First-principles data

CHCC(O)CHCHCC* → CCCHCHCO* + CHC* on Rh(100) by optB88-vdW//rev-vdW-DF2 (remark: not checked against measurements) → reaction energy at infinite separation of the adsorbed species -0.54 eV
OH-terminated amorphous SiO2 (4.1 OH/nm²), reaction O-H* + O-Ni(iPr-amd)* → (O)2Ni* + HiPr-amd (later ligand exchange; following O-H* + Ni(iPr-amd)2 → O-Ni(iPr-amd)* + HiPr-amd; the grafted Ni is bonded to one O of the surface; iPr-amd = N,N'-diisopropylacetamidinato), surface cell area 1.45 nm² by RPBE//r2SCAN+rVV10 (remark: not checked against measurements; one patch of a glass that a learned potential made) → reaction energy including product desorption, at the best site found 0.88 eV